With GGA-PBEsol, we obtain for Ca2Rh2Ag (Immm) a bulk modulus of 84 GPa.
Calculations on IrVO4 (Cmmm) with GGA-PBEsol yield a bulk modulus of 275 GPa.
With r²SCAN, we obtain for PtTi2HfS8 (C2/m) a bulk modulus of 49 GPa.
With PET-OMat-S (machine-learned potential), we obtain for Ga2Au2HfBa (P-6m2) a bulk modulus of 72 GPa.
Calculations on AlIrMo6 (P4/mmm) with GGA-PBEsol yield a bulk modulus of 266 GPa.
Calculations on AlCuHf (P-6m2) with GGA-PBEsol yield a bulk modulus of 133 GPa.
Calculations on PdAuCa2 (P4/mmm) with PET-OMAD-S (machine-learned potential) yield a bulk modulus of 58 GPa.
With HSE06+D3(BJ), we obtain for Pt2TaSSe5 (P3m1) a bulk modulus of 59 GPa.